DFT results

Q: What does RPBE//r²SCAN+rVV10 give for the reaction N-H* + SiH3(NMe2) → N-SiH3* + HNMe2 (first ligand exchange) on β-Si3N4(0001) with 6.0 NH2 and 6.0 NH per nm² (1.50 nm² cell) (remark: not checked against measurements)?
A: The reactant adsorption energy (negative if bound) is 0.16 eV, the net energy change from isolated reactants to isolated products is -0.10 eV, the reaction energy from isolated reactants to adsorbed products (before desorption) is 0.33 eV and the ΔE_des (gaseous product) is -0.43 eV.

Task: estimate the r²SCAN + Landauer transport result for the fcc Cu(111)–fcc Cu(111) contact with a bcc Mo(110) interlayer 4 monolayers thick (bottom/middle/top, surface cell ratio 10:8:10, ε_max = 1.1%, in-plane rotation of close-packed rows between adjacent crystals 6° (lower interface), 6° (upper interface), leads co-oriented) (remark: this method missed its lab check on sharp joins of pure metals; an idealized interface).
Answer: specific resistance 1.44 fΩ m², average electron reflection coefficient 61.6 % and ballistic Landauer conductance per unit area 0.4267 ×10¹⁵ S/m²

Q: What does B2GP-PLYP-D3(BJ)//ωB97X-D3(BJ) give for the dissociation of AsFCl2 into AsFCl and Cl in the gas phase (remark: not checked against measurements)?
A: The BDE(0 K) is 3.25 eV.

Q: What does transition-state theory on rev-vdW-DF2//r²SCAN+rVV10 give for the reaction O-[C4H12NSi]* + RuCp2 → O-Ru(C5H5)* + [C4H12NSi]C5H5 (RuCp2 = bis(cyclopentadienyl)ruthenium) at a full inhibitor layer of bis(dimethylamino)dimethylsilane (bound by SiMe2(NMe2)2 + H* → SiC4H12N* + C2H7N; 2.1 per nm²), less one molecule per cell, on OH-terminated amorphous SiO2 (4.1 OH nm⁻²) (in-plane cell area 1.45 nm², pressure of the gas 10 Pa) (remark: not checked against measurements; a higher saddle may lie on the way; from a constrained structure, not a true saddle; one patch of a glass that a learned potential made; the reference layer relaxed to a lower form; the slab has a lower form; with estimated vibrations)?
A: The log10[k(250 °C)/s⁻¹] for the adsorbed precursor state reacting is -22.8.

Task: estimate the r2SCAN result for an O atom (bonded to 1 In and 3 Zn; 3.27 Å from the defect) at an O vacancy holding one H (charge -1; as H on metal; the missing O was bonded to 1 In, 1 Ga and 1 Zn; nearest metals In at 1.7 Å, Ga at 1.8 Å, Zn at 2.1 Å, Zn at 2.8 Å and Ga at 3.1 Å) in melt-quenched amorphous InGaZnO4 (quench rate 3 K/ps) (remark: such values missed their lab check; a learned potential made the glass; metals trap two of the electrons, and in HSE06 such forms are almost never as stable as charge +1).
Answer: electric quadrupole coupling constant C_Q of the O-17 nucleus 2.85 MHz and asymmetry ηQ of the quadrupole coupling tensor 0.12

Q: What does optB88-vdW//rev-vdW-DF2 give for the reaction Si2H6* + F* → SiH3SiH2* + HF* on Si-terminated hexagonal MoSi2(10-11) (remark: not checked against measurements; a bond is so stretched that an adsorbate may be little more than its pieces)?
A: The ΔrE for separately adsorbed species is 0.59 eV.

Q: What does r²SCAN+rVV10 give for SiMe3(OMe) adsorbed on Ru(0001), with a full layer of H in fcc hollows (molecular adsorbate, areal density 0.99 nm⁻²) (remark: not checked against measurements)?
A: The Ead (negative values indicate attraction to the surface) is -0.53 eV.

Task: estimate the r²SCAN ΔSCF on r²SCAN+rVV10 geometries result for a Si atom (in Cl5Si2; bonded to 2 Cl and Si, and to O of the surface) of reacted Si2Cl6 (split into Cl5Si2 (on Hf and O) and Cl (on Hf)) on hydroxylated monoclinic HfO2(-111) surface (2.3 terminal OH/nm², 2.3 bridging OH/nm²) (at a coverage of 0.76/nm²) (remark: not checked against measurements; other products may be lower).
Answer: Si 2p3/2 binding energy shift relative to Si bonded to 3 Cl and Si in gas-phase Si2Cl6 -2.06 eV, ΔBE_initial-state(Si 2p3/2) vs. Si bonded to 3 Cl and Si in Si2Cl6(g) -1.05 eV and ΔBE_final-state(Si 2p3/2) vs. Si bonded to 3 Cl and Si in Si2Cl6(g) -1.01 eV

Q: What does PBEsol on HSE06 geometries give for La on Zr's site in HfZrO4 in Pc (polar orthorhombic phase, Hf and Zr in alternate (001) planes, charge 0, spin 1/2, about C1 symmetry, nucleus: La with 8 O at 2.30 to 2.94 Å, part of the defect, 2.32 Å from the atom with the most spin) (remark: a lower, rearranged state exists)?
A: The Voronoi spin population of the atom is 0.035 electrons.

Task: estimate the r2SCAN result for an O atom (bonded to 3 Ga; 2.90 Å from the defect) at an O vacancy holding two H (charge +2; as one H on metal and a hydroxyl; the missing O was bonded to 1 Ga and 3 Zn; nearest metals Ga at 1.8 Å, Zn at 2.1 Å, Zn at 2.3 Å, Zn at 2.8 Å and Zn at 3.3 Å) in amorphous indium gallium zinc oxide with an atomic ratio of In:Ga:Zn = 1:3:6 (remark: such values missed their lab check; a learned potential made the glass; the structure isn't a minimum in HSE06).
Answer: electric quadrupole coupling constant C_Q of the O-17 nucleus 5.45 MHz and asymmetry ηQ of the quadrupole coupling tensor 0.84

Q: What does ωB97X-D3(BJ) give for an intermediate of the gas-phase ligand exchange WOCl4 + AlH3 → WH(O)Cl3 + AlH2Cl (singlet, with both the old and the new bonds)?
A: The r_W–Cl (bond cleaved in the reaction) is 2.49 Å, the W-Cl MBO (bond broken on reaction) is 0.57, the r_Al–H (bond cleaved in the reaction) is 1.67 Å, the Al-H MBO (bond broken on reaction) is 0.50, the W-H internuclear distance for the bond formed in going from reactants to products is 1.99 Å and the Mayer bond order (MBO) of the W–H bond created during the reaction is 0.39.

Task: estimate the r²SCAN+rVV10 result for a free-standing (101) film of 6 cation layers cut from tetragonal (P42/nmc) HfO2 (indexed on a 3.6 × 3.6 × 5.2 Å cell, bare, doped with 2 La for Hf and 1 O vacancy per 45 Å² cell, dopants in the second cation layer) (remark: not checked against measurements; the doped film is only metastable).
Answer: solution energy (hexagonal La2O3 consumed, monoclinic HfO2 formed) -0.298 eV per La and E_vac offset change vs. undoped film (dopant-side face − far face) -1.38 eV

Q: What does ωB97M-V//PBE0-D3(BJ) give for the gas-phase reaction MoH2Cp2 → MoHCp2 + H (remark: not checked against measurements)?
A: The reaction enthalpy at 298 K is 275.5 kJ/mol.

Task: estimate the PBEsol ΔSCF on r²SCAN+rVV10 geometries result for a surface Ni atom (bonded to 6 Al and 4 Ni, and to 2 Si of the adsorbate; 0.1 Å above the adsorbate-free surface's top heavy atom) beside intact adsorbed Si2H6 on bare NiAl(110) (coverage 1.08 per nm²) (remark: its lab check passed, but had no case like this; partly dissociated, with a bond stretched by over 18%).
Answer: Ni 2p3/2 binding energy (referenced to the Fermi level, calibrated to one measured line) 853.42 eV and nickel 2p3/2 core-electron binding energy shift (ΔCEBE) from the same level in the substrate 0.55 eV

Q: What does r²SCAN+rVV10 give for the reaction HCl(g) → HCl(surface, split or whole) on otherwise bare anatase TiO2(101) slab carrying 2.6 adsorbed HCl per nm² (1.16 nm² surface cell) (remark: not checked against measurements)?
A: The mean differential reaction energy over the range from zero to this coverage is -1.21 eV and the ΔEr averaged over the coverage interval starting at 1.7 nm⁻² and ending at this coverage is -1.25 eV.

Task: estimate the r²SCAN on r²SCAN+rVV10 geometries result for a C atom (in C2H5Zn; bonded to 2 H, C and Zn) of reacted ZnEt2 (split into C2H5Zn (on W) and C2H5 (on W)) on pristine tungsten (110) substrate (at a coverage of 0.88/nm²) (remark: other products may be lower).
Answer: ground-state Bader charge of C -0.30 e, QTAIM charge of C in the presence of the core hole, including the hole's charge -1.13 e and Bader electrons gained by the adsorbate upon core-hole creation (overestimates the charge transfer) 0.68

Q: What does HSE06 on r²SCAN geometries give for an In atom (with a share of the trapped electrons; neighbours O at 2.12, 2.13, 2.25, 2.40 and 2.57 Å; nearest metal Zn at 2.68 Å; 3.93 Å from the defect) at interstitial H (charge -1; as a hydroxyl; nearest metals Zn at 2.4 Å, In at 2.4 Å, In at 2.8 Å, Zn at 3.0 Å and In at 3.0 Å) in amorphous indium-zinc oxide (1:2 In:Zn) (remark: such values missed their lab check, which had only other elements; a learned potential made the glass; it may ionize in a larger cell; metals trap two of the electrons, and in HSE06 such forms are almost never as stable as charge +1; the sign means little, as η is near 1)?
A: The QCC C_Q for In-115 is -232 MHz and the asymmetry ηQ of the quadrupole coupling tensor is 0.94.

Task: estimate the B3LYP-D4/C-PCM result for the third intermediate in the aqueous cleavage of the Si-O bond of Si(OH)3-OSiH3 (a cluster model of SiO2) by water (helped by acetic acid) (3 further explicit waters, etchant at 1 mol/L, associative path; at this point: adduct).
Answer: interatomic distance r(Si-O) for the bond to the departing group 2.007 Å

Task: estimate the scalar-relativistic r²SCAN result for an isolated pair of neutral Li and V atoms (lowest electronic state found, relative to the separate atoms) (remark: not checked against measurements; r2SCAN's free V atom has a configuration that isn't the lowest in CCSD(T)).
Answer: E_int at R = 1.8 Å 0.550 eV, E_int at R = 2 Å -0.178 eV and E_int at R = 2.2 Å -0.580 eV

Q: What does rev-vdW-DF2 give for trigonal Cu-Al compound Cu2Al3 in P-3m1?
A: The heat of formation is -0.17 eV per atom.

Q: What does transition-state theory on r²SCAN+rVV10 give for MoO2Cl2 adsorbed on a full inhibitor layer of butanoic acid (bound by nPrCOOH → C4H7O* + O* + ½ H2; 3.9 per nm²), less one molecule per cell, on bare Mo(110) (1.54 nm² cell, gas at 10 Pa) (remark: not checked against measurements; with estimated vibrations)?
A: The log10 of the equilibrium fractional coverage of the molecular (non-dissociated) precursor state at 400 °C, ignoring its reactions is 0.0.

Q: What does r²SCAN-D4/SMD//B3LYP-D4 give for Si-N bond breaking by acid hydrolysis (H3O⁺ in water, Si3N4 cluster model Si(NH2)(OH)2-N(SiH3)2) (3 extra explicit H2O, [etchant] = 1 M, associative pathway) (remark: this method missed its lab check)?
A: The ΔG(TS4) vs. separated reactants (Si–N cleavage, 25 °C) is -5.1 kJ/mol and the ΔGPC relative to isolated reactants (T = 25 °C) is -34.7 kJ/mol.

Q: What does optB86b-vdW give for an antiparallel bilayer of MoS2 sliding from AbA BaB to AbA CbC stacking (sites lettered from the bottom, anions in capitals) (remark: not checked against measurements)?
A: The unit-cell parameter frozen at the single-layer value is 3.161 Å.

Q: What does r2SCAN give for the 60° perfect dislocation in cubic zinc telluride ZnTe in F-43m (1/2⟨110⟩(111) slip system, line along ⟨110⟩, most stable core structure found, dipole array with a core–core distance of 20 Å) (remark: not checked against measurements; a split core, whose energy depends on the cell; depends a little on where the elastic correction puts the line)?
A: The mean core energy of the Te and Zn cores for a core radius of one Burgers vector is 0.278 eV/Å.